Simulation summary

## Si(111):Cl (1 Cl per top Si) after Cl → F exchange at 2.6 sites/nm², recoil ejection of SiF from the surface, 1.15 nm² cell, 0 K, one simulation of a 7.731 eV kick along the outward normal to the whole SiF unit, which is anchored by 3 Si-Si bonds and whose Si sits 2.06 Å below the top atom
r²SCAN molecular dynamics results
change in potential energy ΔU at t = 109.73 fs: 6.37 eV
change in potential energy ΔU at t = 135.88 fs: 6.27 eV

## the aqueous oxidation of the Si-H bond of Si-H on the dimer of a nine-atom cage cut from Si(100) and capped with H (a cluster model of silicon) by H2O2 with F⁻, 3 further explicit waters, etchant at 1 mol/L, its parts already together, multistep oxidation
PBE0-D3(BJ)/SMD//B3LYP-D4 results
remark: this method missed its lab check
Gibbs free energy of association of the separated reactants into the reactant complex at 25 °C: 23.6 kJ mol⁻¹
G_rel of the 1st TS (Si–O formation with 2-fold H transfer, 25 °C, separated reactants as reference): 82.0 kJ mol⁻¹
ΔG of the adduct intermediate with respect to the separate reactants at 25 °C: 72.0 kJ mol⁻¹
Gibbs energy at 25 °C of the second activated complex (formation of H–O, scission of Si–H and O–O, transfer of hydrogen) taking the separated reactants as zero: 113.1 kJ mol⁻¹
Gibbs free energy change from the separated reactants to the product complex at 25 °C: -380.5 kJ mol⁻¹

## free-standing ZrO2 slab (parent phase: monoclinic P21/c, orientation: (-111), cation layers: 6), 2 H2O adsorbed per face, 1 Sr for Zr and 1 O vacancy per 44 Å² cell, dopants in the second cation layer
one-shot HSE06 on r²SCAN+rVV10 orbitals and geometries results
remark: not checked against measurements
dopant solution energy (rocksalt SrO consumed, monoclinic ZrO2 formed): 1.223 eV per Sr

## fluorinated bixbyite In2O3(111), with 3.4 F per nm², reaction In(OCH3)* + F* + CH3OH(g) → In(OCH3)2* + HF(g) at a top In atom (originally bonded to 3 O and 3 F), 1.78 nm² cell
ωB97M-V//r²SCAN+rVV10 results
remark: not checked against measurements
energy change on ligand uptake: 0.11 eV

## amorphous Al2O3 on amorphous InGa3Zn2O8, O atom (bonded to 1 O at 1.48 Å and 2 In at 2.07 to 2.44 Å; 2.8 Å from the defect's centre; 5.8 Å into the amorphous InGa3Zn2O8 from the other interface) at interstitial O (charge 0; 6.4 Å into the amorphous InGa3Zn2O8 from the interface) in a stack
r²SCAN ΔSCF on HSE06 geometries results
remark: atoms' shifts narrowly missed their lab check; one small model of the interface; includes a wider rearrangement of the stack; atoms move off their sites; a final state kept from drawing electrons into an empty level
O 1s BE shift vs. the same atom without the defect: 1.48 eV

## Ir self-diffusion along the coincidence interface of Ir(111) with β-Si3N4(0001), 25:3 coincidence cell, rotation angle 30°, Si3N4 strained by 3.2% and 3.2%
DFT-PBEsol results
remark: the same calculation in r2SCAN missed its lab check; an idealized interface
vacancy formation energy of Ir: 0.22 eV
SIA formation energy of Ir: 0.74 eV

## a-In-Zn-O (cation ratio In:Zn = 1:1), Zn atom (bonded to 4 O at 1.97 to 2.08 Å), undefected host, quenched structure no. 6
DFT-r2SCAN results
remark: such values missed their lab check; a learned potential made the glass
⁶⁷Zn quadrupole coupling C_Q (eQV_zz/h): 31.2 MHz
quadrupolar asymmetry: 0.57

## additional H atom adsorbed on the Al-terminated (100) surface of RuAl carrying 16.7 preadsorbed H per nm², lateral cell area: 1.07 nm²
rev-vdW-DF2 results
remark: the layer rearranges into a higher form than its reference, and a lower one may exist
nearest surface Al distance from adsorbate H: 1.60 angstrom